Calculated properties

B8 N1 Ti5 (R-3m, no. 166), compare: mixture | PBEsol against the same mixture relaxed again | ΔE vs. competing-phase mixture (PBEsol): 31 meV atom⁻¹
Fe1 O3 (I222, no. 23) | r2SCAN+U | G-modulus: 21 GPa | tensile modulus: 59 GPa
Ti3Cr2Ga3O (P63/mcm) | r2SCAN meta-GGA | formation enthalpy: -1.0 eV per atom
MgBe3O4 (Cmc21) | HSE06 hybrid DFT | theoretical smallest direct band-gap energy Eg,dir: 6.40 eV | density ρ: 3.15 g/cc | E_compound − E_competing phases: 67 meV atom⁻¹